Simulation summary

- CdZnH2F2 (Cmmm): PBE+D3(BJ) volume 11.9 Å³ per atom
- Pb2TiSnO6 (P4mm), +2% uniaxial strain along [110]: rVV10 volume 14.3 Å³ per atom